First-principles data

MgSc6Sn in P-6m2, hexagonal | HISS | electronic density of states near the Fermi level (within about 0.4 eV) 1.017 states/eV per atom
HfZrCN in P3m1, trigonal, P on the C site (site 1 of 3), 16.7% P doping | HISS+SOC | electronic density of states near the Fermi level (within about 0.4 eV) 0.190 states/eV per atom
Ga2Sn2Bi in I4/mmm, tetragonal, neutral Ga vacancy, calculated in a cell of 25 atoms | DFT (PBEsol) | electronic density of states near the Fermi level (within about 0.4 eV) 0.531 states/eV per atom
Hf3VS4Se4 in Pm, monoclinic | HSE06+D3(BJ) | electronic density of states near the Fermi level (within about 0.4 eV) 0.192 states/eV per atom | spin polarization P close to the Fermi level 49.58 % | max. atomic spin moment ms 1.629 μ_B
Y3Cu2Al in P4/mmm, tetragonal, neutral Al vacancy, calculated in a cell of 24 atoms | DFT (PBEsol) | electronic density of states near the Fermi level (within about 0.4 eV) 0.823 states/eV per atom
AgTaS3 in Cmcm, orthorhombic | DFT (PBEsol) | electronic density of states near the Fermi level (within about 0.4 eV) 0.073 states/eV per atom
ZrTaSi in P4/nmm, neutral B interstitial, 24-atom cell | DFT (PBEsol) | electronic density of states near the Fermi level (within about 0.4 eV) 0.429 states/eV per atom
Y2SiGe2 in C2/m | DFT (r2SCAN) | electronic density of states near the Fermi level (within about 0.4 eV) 0.308 states/eV per atom | enthalpy of mixing ΔH_mix from the Immm end members Y2Ge3 and Y2Si3 18.22 meV per atom
diplatinum silicide in I4/mmm, tetragonal, In on the Pt site, 1 out of 16 | r2SCAN+SOC | electronic density of states near the Fermi level (within about 0.4 eV) 0.320 states/eV per atom
Pt2CuGa in I4/mmm, tetragonal | DFT-LDA | electronic density of states near the Fermi level (within about 0.4 eV) 0.260 states/eV per atom
CeAg2In in Fm-3m, cubic | DFT (r2SCAN) | electronic density of states near the Fermi level (within about 0.4 eV) 0.681 states/eV per atom | spin polarization P close to the Fermi level 40.36 % | max. atomic spin moment ms 0.947 μ_B; vs experimental value: ordered moment = 0.97 μB (L2_1 (Heusler), for Ce, neutron diffraction)
PtAl5 in I4/mcm | MS1 | electronic density of states near the Fermi level (within about 0.4 eV) 0.230 states/eV per atom
LaTi2Ir2 in I4/mmm, neutral Ir vacancy, 25-atom cell | DFT (PBEsol) | electronic density of states near the Fermi level (within about 0.4 eV) 0.976 states/eV per atom
Fe2CoNi9 in P4/mmm, tetragonal, Al on the Co site, 1 out of 4 | DFT (PBEsol) | electronic density of states near the Fermi level (within about 0.4 eV) 1.006 states/eV per atom | spin polarization P close to the Fermi level -62.81 % | total magnetic moment per cell 49.08 μ_B | max. atomic spin moment ms 2.845 μ_B
delafossite PdCoO2 in R-3m | optB86b-vdW | electronic density of states near the Fermi level (within about 0.4 eV) 0.296 states/eV per atom
Y4BSe3 in Cmmm, orthorhombic | DFT-LDA | electronic density of states near the Fermi level (within about 0.4 eV) 0.310 states/eV per atom
Sr2RuPt3Ge4 in P-4m2, neutral Pt interstitial, 30-atom cell | hybrid DFT (HSE06) | electronic density of states near the Fermi level (within about 0.4 eV) 0.291 states/eV per atom
TaIrCo in P63/mmc, hexagonal, Nb on the Ta site, 16.7% Nb doping | DFT (r2SCAN) | electronic density of states near the Fermi level (within about 0.4 eV) 0.645 states/eV per atom
Pt8ZrSn7 in C2/m, close pair | hybrid DFT (HSE06) | electronic density of states near the Fermi level (within about 0.4 eV) 0.300 states/eV per atom
Ga2B4AsSb5 in Pmm2 | DFT (PBEsol) | electronic density of states near the Fermi level (within about 0.4 eV) 0.071 states/eV per atom
Co3CuAl4 in P2/m, Ni substituting for Cu, 1 in 4 | hybrid DFT (HSE06) | electronic density of states near the Fermi level (within about 0.4 eV) 0.277 states/eV per atom
Sc8P3S4 in C2/m, monoclinic, neutral Sc vacancy (next to 1 P and 4 S), calculated in a cell of 30 atoms | hybrid DFT (HSE06) | electronic density of states near the Fermi level (within about 0.4 eV) 0.307 states/eV per atom
YRh4Ge2 in P42/mnm, Cu substituting for Rh, 1 in 16 | HSE12 | electronic density of states near the Fermi level (within about 0.4 eV) 0.401 states/eV per atom
MnCo2Sn in Fm-3m | DFT (r2SCAN) | electronic density of states near the Fermi level (within about 0.4 eV) 0.551 states/eV per atom | spin polarization P close to the Fermi level -1.83 % | max. atomic spin moment ms 3.458 μ_B; vs experimental value: ordered moment = 3.6 μB (L2_1, for Mn)
Al8C3N4 in R-3m, rhombohedral, Mg on the Al site (next to 3 C), 1 out of 24 | DFT-LDA | electronic density of states near the Fermi level (within about 0.4 eV) 0.125 states/eV per atom
Sc3GeN in Cmcm, orthorhombic, Bi on the Sc site (14-fold site), 1 out of 18 | r2SCAN+SOC | electronic density of states near the Fermi level (within about 0.4 eV) 0.607 states/eV per atom
Ta4NbMo3 in Pmmm, neutral He interstitial, 32-atom cell | BEEF-vdW | electronic density of states near the Fermi level (within about 0.4 eV) 0.863 states/eV per atom
TaNb4Fe in C2/m, monoclinic | hybrid DFT (HSE06) | electronic density of states near the Fermi level (within about 0.4 eV) 0.808 states/eV per atom | spin polarization P close to the Fermi level -5.61 % | max. atomic spin moment ms 2.963 μ_B | enthalpy of mixing ΔH_mix from the C2/m end members Ta5Fe and Nb5Fe 12.46 meV per atom
Sc2TiPt9 in P4/mmm | DFT (r2SCAN) | electronic density of states near the Fermi level (within about 0.4 eV) 0.497 states/eV per atom
Sc3PdCu8 in P3m1, trigonal | DFT (r2SCAN) | electronic density of states near the Fermi level (within about 0.4 eV) 0.575 states/eV per atom
Ti2MoPd in P4/mmm, tetragonal, Re on the Mo site, 1 out of 8 | DFT (PBEsol) | electronic density of states near the Fermi level (within about 0.4 eV) 0.731 states/eV per atom
Hf5Te4 in I4/m, tetragonal, Y on the Hf site (12-fold site), 20% Y doping | r2SCAN+SOC | electronic density of states near the Fermi level (within about 0.4 eV) 0.673 states/eV per atom